First-principles data

1. unsupported 6-cation-layer ZrO2 (101) slab cleaved from the tetragonal P42/nmc phase, 3.6 × 3.6 × 5.2 Å cell setting, adsorbate-free, 1 Zr-site Ba dopant(s) and 1 vacant O site(s) per 45 Å² cell, dopants at mid-thickness: LDA on r2SCAN+rVV10 geometries (remark: not checked against measurements; includes the doped film's leaving its phase) dopant solution energy per Ba atom, rock-salt BaO consumed and monoclinic ZrO2 released 0.687 eV per Ba, magnitude of the dopant-induced change in the vacuum potential step across the slab 0.41 eV
2. elementary step *ScBr2 → *ScBr + *Br over Sc/Si-terminated ScSi(010) (lattice parameters ordered c < a < b): RPBE//rev-vdW-DF2 (remark: this method puts whole depositions too far uphill) reaction energy for separately adsorbed reactants and products 0.68 eV
3. (2×1)-reconstructed Si(100) surface with each dimer atom capped by one Cl, Ti atom (in C4H12O4Ti; bonded to 4 O, and to Cl of the surface) of reacted Ti(OMe)4 (turned into C4H12ClO4Ti (with Cl from the slab, on Si)), surface concentration Γ = 0.85 nm⁻²: HSE06 ΔSCF on r2SCAN+rVV10 geometries (remark: its lab check passed, but had no case like this; its calibration, in a metal, may not carry over; other products may be lower; less sure, as electrons probably drifted into a level that the hole pulls down; less sure for a transition metal in a compound) binding energy E_b of the titanium 2p3/2 level with respect to the vacuum level of the surface without adsorbates (calibrated to one measured line) 462.90 eV
4. SiH3Cl* → SiH3* + Cl* on Co/Si-terminated CoSi(100) with 3.2 Me-amd per nm², 1.56 nm² cell, Me-amd: N,N'-dimethylacetamidinate: r2SCAN+rVV10//rev-vdW-DF2 (remark: the same calculation in rev-vdW-DF2 missed its lab check on clean surfaces' barriers; the layer rearranges into a lower form than its reference; the layer has a lower arrangement that the search missed; the slab's lower magnetic state isn't used) reverse barrier height, E_b,rev, from products at infinite separation on the surface 1.55 eV